Simulation summary

ZnIn2SnP4 (I-42m), (110) surface; r2SCAN; surface energy σ 0.76 J/m^2
orthorhombic TbScS3 (Pnma); r2SCAN; ρ 4.67 g/cm³; ΔE vs. competing phases 0 meV/atom
orthorhombic Mg2VO3 (Immm); r2SCAN+U; highest magnetic moment on any atom 2.18 μ_B; μ_0M_s 0.00 T; lowest energy among non-FM spin configurations, referenced to FM -173 meV per magnetic atom
β-HgO2; HSE06; theoretical minimum direct band gap 2.31 eV; theoretical E_gap with SO coupling 1.87 eV